We ran WC on trigonal LaAgCdP2 (P3m1, trigonal) and found that its directionally averaged hole effective mass (harmonic mean) is 0.226 m_0.